- Hf<sub>2</sub>NaK<sub>3</sub>Se<sub>6</sub> in C2/m: r²SCAN+rVV10 shortest Hf–Se bond length 2.69 angstrom, shortest Na–Se bond length 2.92 angstrom, shortest K–Se bond length 3.12 angstrom
- PtRh<sub>3</sub>Ca<sub>2</sub>Ge<sub>4</sub> in P-4m2: r2SCAN meta-GGA 4p orbital population per Ge atom (occupied states) 2.9, barycentre of the filled part of the Ge 4p band referenced to the Fermi energy -3.73 eV
- FeCr<sub>3</sub>Zr<sub>2</sub> in C2/m: r2SCAN meta-GGA Zr 4d PDOS at E<sub>F</sub> (states/eV/Zr atom) 0.72, Cr 3d PDOS at E<sub>F</sub> (states/eV/Cr atom) 0.50, Fe 3d PDOS at E<sub>F</sub> (states/eV/Fe atom) 0.47
- Be<sub>2</sub>LiRbCl<sub>6</sub> in R-3: r²SCAN+SOC hole-band spin splitting 0.00 meV, valence-band linear Rashba/Dresselhaus spin-splitting coefficient 0.00 eV Å, spin splitting Δ<sub>CB</sub> 0.00 meV, conduction-band spin-splitting constant α 0.00 eV Å
- TaAlO<sub>4</sub> in Pnc2: r2SCAN meta-GGA rigidity modulus 100 GPa, Young's modulus (Y) 261 GPa, Poisson ratio 0.31, density ρ 7.45 g/cm³, inverse volume compressibility 221 GPa, elastic anisotropy index Aᵁ 0.30; vs lab value: TaAlO4 (alumotantite, Pbcn): density 7.47 g/cm³
- BaNiSe<sub>2</sub>O<sub>6</sub> in C2/c: r²SCAN+U m<sub>e</sub>* at 3° from a 2.8 mₑ, m<sub>e</sub>*[010] 5.6 mₑ
- CuRhTi<sub>2</sub> in P4/mmm: r2SCAN meta-GGA absorptive part of the interband relative permittivity at 3 eV 16, absorptive part of the interband relative permittivity at 5 eV 14
- Mn<sub>4</sub>CrTa<sub>5</sub> in P4/mmm: r2SCAN meta-GGA E<sub>form</sub> -0.1 eV atom⁻¹
- LaNi3Cu2 in P6/mmm: r2SCAN meta-GGA absorptive part of the interband relative permittivity at 3 eV 14, absorptive part of the interband relative permittivity at 5 eV 6.5
- Pd<sub>4</sub>BaP<sub>2</sub> in P4<sub>2</sub>/mnm: r2SCAN meta-GGA spectral position of the reflectivity minimum 460 nm, reflectance R(λ<sub>dip</sub>) 40 %
- RhNiFe in I4mm: r2SCAN meta-GGA mean Bader basin volume V<sub>Bader</sub> of Fe 10.1 Å³, mean Bader basin volume V<sub>Bader</sub> of Ni 11.6 Å³, mean Bader basin volume V<sub>Bader</sub> of Rh 15.8 Å³
- MoLi<sub>2</sub>SiN<sub>4</sub> in I-4: r²SCAN shifted to the HSE06 gap direct absorption onset at α = 1 μm⁻¹ 3.55 eV, computed E<sub>onset</sub> − E<sub>g</sub> 0.42 eV, direct absorption onset at α = 10 μm⁻¹ 4.10 eV, optical absorption coefficient for vertical transitions at a wavelength of 589 nm 0.00 per μm, ideal solar cell efficiency for a 0.5 μm thick absorber with direct absorption only 1.2 %
- C<sub>12</sub>H<sub>10</sub>CuN<sub>2</sub>O<sub>8</sub> in P-1: r²SCAN+rVV10 average net Bader charge per N atom -1.33 e, average net Bader charge per H atom 0.43 e, average net Bader charge per Cu atom 1.22 e, average net Bader charge per C atom 0.58 e, average net Bader charge per O atom -1.23 e
- AlCu<sub>2</sub>SeS<sub>2</sub> in Cc: r2SCAN meta-GGA shortest Cu–S bond length 2.24 angstrom, shortest Al–S bond length 2.25 angstrom, shortest Cu–Se bond length 2.36 angstrom
- BiRuMg in P4/nmm: r2SCAN meta-GGA Ru 4d PDOS at E<sub>F</sub> (states/eV/Ru atom) 0.87, Bi 6s PDOS at E<sub>F</sub> (states/eV/Bi atom) 0.030, Bi 6p PDOS at E<sub>F</sub> (states/eV/Bi atom) 0.54
- PaTl<sub>2</sub>KS<sub>4</sub> in P2/m: r²SCAN+rVV10 convex hull distance ΔE<sub>hull</sub> 14 meV per atom, cohesive energy (E<sub>coh</sub>) 4.36 eV atom⁻¹, density ρ 5.97 g/cm³, formation energy E<sub>f</sub> calculated with spin–orbit coupling (SOC) -1.229 eV atom⁻¹